DFT results

We ran HSE06 hybrid DFT on CsCuC2 (P42/mmc) and found that its theoretical E_gap is 2.8 eV. When NaOH·H2O (Pbca) is calculated with HSE06 hybrid DFT, the theoretical E_gap is 6.3 eV. We ran HSE06 hybrid DFT on C2H16N2Na4O16P4Zn (P-1) and found that its theoretical E_gap is 6.7 eV. When VH2Cl6 (C2) is calculated with HSE06 hybrid DFT, the theoretical E_gap is 2.1 eV. When Mn4O3F5 (Imm2) is calculated with HSE06 hybrid DFT, the theoretical E_gap is 0.5 eV. We ran r2SCAN+rVV10 on Au2Bi3 (P21/m) and found that its theoretical E_gap is 0.0 eV. When Sr5MgAg2 (I4/mcm) is calculated with r2SCAN meta-GGA, the theoretical E_gap is 0.0 eV. We ran HSE06 hybrid DFT on Ce2UNpN4 (P2/m) and found that its theoretical E_gap is 0.0 eV.